Computed values

| Compound | Symmetry | Case | Method | Remark | Result |
|---|---|---|---|---|---|
| amorphous In-Ga-Zn oxide (In:Ga:Zn = 2:3:1) | - | mean spectrum of 8 random O atoms, defect-free, quenched sample 4, 1 eV broadening, energy scale calibrated to ZnO's measured peak | r²SCAN with half a core hole | not checked against measurements; a learned potential made the glass | O K-edge XANES peak cross-section (only peak) 1.02 Mb |
| baddeleyite-type HfO₂ | - | Ti-for-Hf substitution adjacent to a N-for-O substitution, charge +2, spin 1/2, on the O site with 3 Hf at a mean 2.08 Å, about C1 symmetry, nucleus: Hf with 7 O at 2.06 to 2.26 Å, 3.1 Å from the atom with the most spin | HSE06 | - | Voronoi atomic spin population ρ 0.006 electrons; p-orbital spin population in the atom's PAW sphere 0.001 electrons; d-projected spin magnetization within the atom's PAW sphere 0.004 electrons |
| amorphous Ga-Zn-O with Ga:Zn = 1:1 | - | Ga atom (with a share of the trapped electrons; neighbours O at 1.86, 1.97 and 2.11 Å; nearest metal Zn at 2.59 Å; 1.55 Å from the defect) at an O vacancy (charge 0; the missing O was bonded to 2 Ga and 1 Zn; nearest metals Ga at 1.6 Å, Zn at 1.7 Å, Ga at 2.8 Å, Zn at 3.0 Å and Ga at 3.2 Å) | r²SCAN ΔSCF | not checked against measurements; a learned potential made the glass | Ga 2p core-level binding energy shift relative to the Ga average in the defect-free film -0.39 eV |
| gas-phase abstraction Ru(MeCp)2 + OH → Ru(cyclo[C(CH2)CHCHCHCH])(MeCp) + H2O | - | - | ωB97X-D3(BJ) | - | R_C–H (reacting bond in reactant 1) 1.10 Å; C-H Mayer BO (reacting bond, reactant 1) 0.96; Ru Hirshfeld charge (first reactant) 0.30 e; Hirshfeld charge of the reaction-site C atom in the first reactant -0.11 e |
| monoclinic ZrO2 | P21/c | Cl on O's site next to Y on Zr's site, charge -1, spin 1/2, on the O site with 3 Zr at a mean 2.09 Å, about C1 symmetry, nucleus: Zr with 7 O at 2.00 to 2.34 Å, 3.29 Å from the atom with the most spin | HSE06 | hardly checked against measurements for such a metal; much of the isotropic part may be the PAW potential's error; the isotropic part is numerically unsure by about 3 MHz; the orbital term is left out, and may be large; the isotropic part lacks core polarization | ⁹¹Zr Fermi contact term A_iso 4.33 MHz |
| gaseous Mo((CH3)3CNH)Br3 | - | - | r²SCAN-D4//ωB97X-D3(BJ) | the singlet is spin-contaminated, so the true gap may be twice this | ΔE_ST (singlet minus triplet) 36.2 kJ/mol |
| alpha-Al2O3 | R-3c | Ga on Al's site next to a vacancy of Al, charge -1, spin 1, about C1 symmetry | r²SCAN on HSE06 geometries | - | spin population summed over all Al atoms -0.04 electrons; spin population summed over all Ga atoms 0.00 electrons; spin population summed over all O atoms 2.04 electrons |
| gas-phase dissociative electron attachment e⁻ + Nb(tBu)Cl4 → Nb(tBu)Cl3 + Cl⁻ | - | - | B2GP-PLYP-D3(BJ)//ωB97X-D3(BJ) | not checked against measurements | 0 K thermochemical threshold energy -0.47 eV |
| MgZnO₂:Sn (Pmc2₁, No. 26) with Sn substituting for 3.12% of the Zn (6.6×10²⁰ cm⁻³) | - | ordered alloy, neutral dopants in a periodic supercell, undoped r2SCAN lattice parameters, without SOC | TASK on r²SCAN geometries | not checked against measurements; the conduction band edge is ill-defined | E(lowest split CBM level, doped) − E_CBM(undoped) -1.751 eV; spectral weight of the lowest CBM-derived level 17 %; E(2nd-lowest split CBM level, doped) − E_CBM(undoped) 0.233 eV; spectral weight of the second-lowest level of the split conduction band edge 81 % |
| acid dissociation [Ru(C₅H₇O₂)(H₂O)₄]⁺ ⇌ [Ru(C₅H₇O₂)(OH)(H₂O)₃] + H⁺ in water | - | ligand, in any protonation state: acetylacetonate | DLPNO-CCSD(T)/CBS//B3LYP-D4 plus ωB97M-V/SMD solvation with no outer waters and a literature proton hydration energy | the same calculation in ωB97M-V/SMD missed its lab check; the method's mean absolute error on like measurements is 4.4 log units; a structure keeps a stray imaginary mode | acid dissociation constant (pKa) at 25 °C 12.9 |
| hexagonal NbSi₂ | P6₂22 | interstitial H atom, lowest-energy site, H coordinated by 2 Si and 2 Nb | r2SCAN | - | q_Bader(H) -0.60 e; H Bader volume 4.2 Å3 |
| HfZrO4 | Pc | Ga on Hf's site next to La on Zr's site, polar orthorhombic phase, Hf and Zr in alternate (001) planes, charge -1, spin 1/2, about C1 symmetry, nucleus: O with 1 Ga at 1.93 Å, 1 Zr at 2.10 Å, 1 O at 2.13 Å and 1 La at 2.43 Å, 2.13 Å from the atom with the most spin | r²SCAN on HSE06 geometries | this charge is never the stable one; the sign means little, as η is near 1 | ¹⁷O quadrupole coupling constant -5.78 MHz |